one-shot HSE06 on r²SCAN+rVV10 orbitals and geometries predicts that a freestanding (101)-oriented Hf<sub>0.5</sub>Zr<sub>0.5</sub>O<sub>2</sub> thin film 8 cation layers thick, cut from the ferroelectric orthorhombic Pca2_1 phase (polarization along the c axis, alternating Hf/Zr layers, coverage of 3 NH<sub>3</sub> per 37 Å² on each surface) (remark: not checked against measurements; it may have no barrier to the lower form; some molecules are loosely bound and turn easily; sensitive to the arrangement of H; only metastable; the k-mesh can miss a band edge) has an electron affinity (from the bulk band edge, polarization's positive face) of -0.59 eV and an electron affinity (from the bulk band edge, polarization's negative face) of 0.50 eV.
r2SCAN predicts that C bound to the Si vacancy in Pd<sub>2</sub>Si (P-62m) (lowest-energy Si site, C coordinated to 6 Pd) (remark: rough, from a coarse k-mesh) has a relaxation volume of -3.4 Å³.
PBE0-D3(BJ)//ωB97X-D3(BJ) gives the gas-phase oxidative addition MoHCp(CO)2 + CH3CH2I → MoH(C2H5)CpI(CO)2 (remark: the same calculation in ωB97M-V missed its lab check on activation energies; backside and radical paths weren't searched) an activation enthalpy at 298 K (from separated reactants, singlet path) of 16.3 kJ/mol.
G0W0@ωB97X-D3(BJ)//ωB97X-D3(BJ) predicts that gaseous S(O)H (name: hydridooxosulfur) (remark: not checked against measurements) has a binding energy of occupied level 1 (counted from the highest, with levels of like energy grouped) of 10.1 eV, a binding energy of occupied level 2 (counted from the highest, with levels of like energy grouped) of 11.2 eV, a binding energy of occupied level 3 (counted from the highest, with levels of like energy grouped) of 11.6 eV, a binding energy of occupied level 4 (counted from the highest, with levels of like energy grouped) of 13.4 eV, a binding energy of occupied level 5 (counted from the highest, with levels of like energy grouped) of 14.6 eV and a binding energy of occupied level 6 (counted from the highest, with levels of like energy grouped) of 15.2 eV.
HSE06 predicts that an added F atom (bonded to 1 Si at 1.68 Å; 1.1 Å into the amorphous SiO2 from the Si0.75Ge0.25/SiO2 interface at the channel's upper face) at an O vacancy with added F (charge -1; 0.6 Å into the amorphous SiO2 from the Si0.75Ge0.25/SiO2 interface at the channel's upper face) in a stack of HfO<sub>2</sub>/SiO<sub>2</sub> on Si<sub>0.75</sub>Ge<sub>0.25</sub>(001) pseudomorphically strained to Si (remark: one small model of the interface; the alloy is an ordered stand-in) has an intrinsic-atomic-orbital (IAO) charge of F (ground state) of -0.60 e.
DD-RSH-CAM gives antimony-site erbium in BiSbTe<sub>3</sub> (P2/m) (alloy with an ordered atomic arrangement) a distance from the Er atom to its nearest neighbour, Te (charge 0) of 3.08 Å and a displacement of the Er atom from the lattice site (charge 0) of 0.12 Å.
PBEsol predicts that S diffusion along the Σ13 (431)[-111] symmetric tilt grain boundary in fcc Cu (remark: the same calculation in r2SCAN missed its lab check) has an activation energy including any defect formation (along [2-57]) of 1.40 eV.
LAK on r²SCAN geometries predicts that an O vacancy holding one H (charge 0; as H on metal; the missing O was bonded to 1 In, 1 Ga and 1 Zn; nearest metals Ga at 2.1 Å, Zn at 2.2 Å, In at 2.5 Å, Zn at 3.0 Å and Zn at 3.5 Å) in amorphous 4:2:3 indium-gallium-zinc oxide (remark: not checked against measurements; a learned potential made the glass; it may ionize in a larger cell; this form is never the stable one in HSE06) has a standard deviation of the whole ESR pattern from In, Ga and H hyperfine splittings of 120.1 mT, a standard deviation of the whole ESR pattern from In, Ga and H hyperfine splittings (without the nucleus that adds most) of 14.3 mT and a participation ratio of the spin (as a share of a cell of about 170 atoms) of 0.028.
r²SCAN on HSE06 geometries gives titanium-site manganese in antiferrodistortive SrTiO<sub>3</sub> (charge 0, spin 3/2, about C1 symmetry, nucleus: O with 1 Ti at 1.91 Å, 1 Mn at 1.96 Å and 3 Sr at 2.68 to 2.77 Å, 1.96 Å from the atom with the most spin) (remark: some of the distortion may be the host's own; its structure isn't quite that of the measured centre; in a test radical the isotropic part was over 25% off the all-electron value) an isotropic ¹⁷O hyperfine coupling a of -0.67 MHz and an axial ¹⁷O hyperfine coupling b (A∥ = a + 2b) of 1.48 MHz.
G0W0@ωB97X-D3(BJ)//ωB97X-D3(BJ) predicts that gaseous HfCl(OMe)3 (name: chlorotrimethoxohafnium) (remark: not checked against measurements) has a binding energy of occupied level 1 (counted from the highest, with levels of like energy grouped) of 10.5 eV, a binding energy of occupied level 2 (counted from the highest, with levels of like energy grouped) of 10.6 eV, a binding energy of occupied level 3 (counted from the highest, with levels of like energy grouped) of 11.1 eV, a binding energy of occupied level 4 (counted from the highest, with levels of like energy grouped) of 11.3 eV, a binding energy of occupied level 5 (counted from the highest, with levels of like energy grouped) of 11.7 eV and a binding energy of occupied level 6 (counted from the highest, with levels of like energy grouped) of 12.3 eV.
PBE0-D3(BJ)/SMD//B3LYP-D4 gives the wet-etch step in which HCl in water breaks the Y-O bond of the Y<sub>2</sub>O<sub>3</sub> cluster model YCl<sub>2</sub>(H<sub>2</sub>O)-OY(OH)<sub>2</sub>(H<sub>2</sub>O) (route starting with metal binding of the new group, in 1 M pre-associated etchant with 3 extra explicit solvent waters) (remark: this method missed its lab check; the change with temperature is unreliable; the metal has fewer neighbors than in many solids, so may react far more easily than its film; the metal may hold too few waters; ωB97M-V's barriers on metals are below measured ones; forms with a further bridge, which can be much lower, were left out) a log10 of the Eyring rate per bond in s⁻¹ (80 °C, 1 mol/L of preassociated etchant) of 6.0.
PBEsol gives the band of the bend of OH bonded to two Zn (the lower in wavenumber of 2 such; one mode per cell) at the reacting site after the step O-H* + SiH3(NiPr2) → O-SiH3* + HNiPr2 on amorphous InGaZnO<sub>4</sub> surface carrying 6.9 × 10¹⁴ OH/cm² (1.2 nm² per periodic cell) (remark: not checked against measurements; one small patch, and a learned potential made the glass; the product may have lower forms; less sure, as it couples to atoms that were held; rough, from few k-points) an infrared intensity (per cell, summed over both in-plane directions) of 160 km/mol.
RPBE//r²SCAN+rVV10 gives the etch step CF4(g) → CF3 (on 3 Ti) + F (on 3 Ti) (CF4 breaking its C-F bond) on unpassivated TiN(111) terminated by Ti (0.93 nm² slab cell) (remark: not checked against measurements; its electronic state is in doubt; r2SCAN+rVV10's magnetism here may be an artefact) an adsorption energy before reaction (negative if bound) of 0.09 eV and a reaction energy (from the separated reactants to the product) of -2.67 eV.
rev-vdW-DF2 predicts that the SWSe/SeWS bilayer of Janus WSSe in the AbA BcB configuration (out-of-plane pressure of 4 GPa, stacking labeled bottom to top, anions in uppercase) (remark: not checked against measurements; sensitive to the choice of valence shells) has an interlayer spacing between the facing atomic planes of 2.893 Å.
RPBE on rescaled rev-vdW-DF2 geometries gives substitutional Mo at a top-layer Ru site of Al/Ru-terminated RuAl(110) (remark: the same calculation in rev-vdW-DF2 missed its lab check on pure metals) a substitution energy (Mo taken from solid Mo, Ru returned to solid Ru) of 0.69 eV and a segregation energy (from the like site 4.2 Å deep, negative if this site is favored) of -0.36 eV.
r²SCAN+rVV10 on r²SCAN geometries predicts that the recoil ejection of SiF3 from the surface of (110)-oriented Si slab with one Si-H bond per top atom, to which 4.8 HF per nm² is then added (SiF<sub>3</sub> group with 1 Si–Si back-bond and its Si at 1.43 Å below the outermost atom, launched as a whole along the outward normal, 1.25 nm² surface cell, T = 0 K) (remark: the same calculation in r2SCAN missed its lab check on differences between elements' cohesive energies) has a frozen-atom removal energy (to take neutral SiF3 far away with every atom frozen) of 3.39 eV.
HSE06 on r²SCAN+rVV10 geometries gives orthorhombic antipolar HfO<sub>2</sub> (space group No. 61, Pbca) containing titanium on 12.5% of its cation sites (epitaxially strained to the (111) plane of the polar phase at +2% biaxial strain, in its own lowest-energy orientation, single Hf<sub>28</sub>Ti<sub>4</sub>O<sub>64</sub> SQS) (remark: not checked against measurements) a highest filled level relative to the polar Pca21 film's (aligned at the anions) of 0.00 eV and a lowest empty level relative to the polar Pca21 film's (aligned at the anions) of -0.15 eV.
HSE06 predicts that wurtzite ZnS with Mg on 50% of the cation sites (stress-free, one quasi-random Zn24Mg24S48 cell, single domain) (remark: not checked against measurements) has a piezoelectric constant d33 of 5.9 pm/V, a piezoelectric constant d31 of -2.9 pm/V, a piezoelectric constant d15 of -6.6 pm/V and a piezoelectric constant d33,f of a clamped film (along c) of 3.60 pm/V.
transition-state theory on rev-vdW-DF2//r²SCAN+rVV10 predicts that the reaction O-SiH3* + Me2NNH2 → O-SiH2(NHNMe2)* + H2 (co-reactant's ligand exchange; following O-H* + SiH3(NiPr2) → O-SiH3* + HNiPr2; the grafted Si is bonded to one O of the surface) on α-cristobalite SiO2(101) with 4.9 single silanols per nm² (1.63 nm² cell) (remark: r2SCAN+rVV10 missed its lab check on barriers) has a log10 of the rate of crossing the barrier in s⁻¹ (from the gas at 1 Torr, per free site, 100 °C) of -7.4, a log10 of the rate of crossing the barrier in s⁻¹ (from the gas at 1 Torr, per free site, 200 °C) of -6.0, a log10 of the rate of crossing the barrier in s⁻¹ (from the gas at 1 Torr, per free site, 300 °C) of -5.1, a log10 of the rate of crossing the barrier in s⁻¹ (from the gas at 1 Torr, per free site, 400 °C) of -4.5, a log10 of the rate constant of crossing the barrier in s⁻¹ (from the adsorbed state, 100 °C) of -6.3 and a log10 of the rate constant of crossing the barrier in s⁻¹ (from the adsorbed state, 200 °C) of -2.6.
rev-vdW-DF2//r²SCAN+rVV10 gives atomic N on the β-Si<sub>3</sub>N<sub>4</sub>(10-10) surface carrying 4.5 NH<sub>2</sub> and 4.5 NH per nm² (at an adsorbate coverage of 0.76 per square nanometre) (remark: not checked against measurements; at best metastable, as a reacted form is lower in r2SCAN+rVV10; a bond of the surface opens) an adsorption energy (negative if bound) of -1.94 eV and an adsorption energy (against half a free N2 molecule) of 3.21 eV.
r2SCAN predicts that a Ga atom (bonded to 4 O; 3.27 Å from the defect) at an O vacancy holding one H (charge -1; as H on metal; the missing O was bonded to 3 Ga; nearest metals Ga at 1.6 Å, Ga at 1.9 Å, Ga at 2.1 Å, Ga at 3.2 Å and Ga at 3.4 Å) in Ga<sub>2</sub>O<sub>3</sub> in the amorphous state (remark: such values missed their lab check; a learned potential made the glass; metals trap two of the electrons) has a quadrupole coupling C_Q of ⁷¹Ga of 9.4 MHz and a field-gradient asymmetry η of 0.31.
ωB97M-V//r²SCAN+rVV10 predicts that AlEt3 adsorbed on bare AlN(10-10) (coverage 1.08 × 10¹⁴ cm⁻², molecular state) (remark: not checked against measurements; partly dissociated, with a bond stretched by over 18%; counts from the monomer, though the vapour can be largely dimers; at best metastable, as a reacted form is lower in r2SCAN+rVV10) has an adsorption energy (negative if bound) of -3.67 eV.
HSE06 gives oxygen-site silicon in cubic Sc<sub>2</sub>O<sub>3</sub> a distance from the Si atom to its nearest neighbour, O (charge +6) of 1.61 Å, a displacement of the Si atom from the lattice site (charge +6) of 2.69 Å, a distance from the Si atom to its nearest neighbour, O (charge +4) of 1.66 Å, a displacement of the Si atom from the lattice site (charge +4) of 2.13 Å, a distance from the Si atom to its nearest neighbour, O (charge +3) of 1.66 Å and a displacement of the Si atom from the lattice site (charge +3) of 2.21 Å.
optB88-vdW//rev-vdW-DF2 gives the reaction Ir(EtCp)(CO)2* → Ir(CO)2* + (EtCp)* on Ir(111) precovered with 5.6 CO per nm² (slab cell with a surface area of 1.61 nm²) (remark: the same calculation in rev-vdW-DF2 missed its lab check on clean surfaces' barriers) an activation barrier from the adsorbed reactant of 0.31 eV.